crystal & case & method & electron work function [eV] \\
\hline
SrMg2Ag4 & (100) film, about 11 Å thick (on the ordered crystal's own axes), with Au for the outermost Ag & DFT (r2SCAN) & 4.19 \\